DFT results

When In6Ga6As2PSb9 (space group No. 1) is calculated with GGA-PBEsol, the In2Ga2AsSb3–In2Ga2PSb3 mixing energy (Cm endmembers as reference) is 0.098 meV/atom.